First-principles data

In(101) on CaTiO3(100) (orthorhombic perovskite structure) / r²SCAN+rVV10 (remark: this method failed a lab check: a work of adhesion's change between two substrates) / work of separation 0.61 J/m² / work of adhesion (at most twice the metal's surface energy) 0.61 J/m² / contact angle 80 degrees
tetragonal CaHBr(001) covered by cubic SrPd2(100) / r²SCAN+rVV10 (remark: this method failed a lab check: work of separation) / work of separation 0.49 J/m²
tetragonal Ba2SnO4(001) covered by tetragonal CuAl2(110) / r²SCAN+rVV10 (remark: this method failed a lab check: work of separation) / work of separation 1.24 J/m²
cubic Fe3O4(110) covered by cubic SmRh(110) / r²SCAN+rVV10 / work of separation 2.79 J/m² / shortest distance across 2.26 Å / contact potential -1.69 eV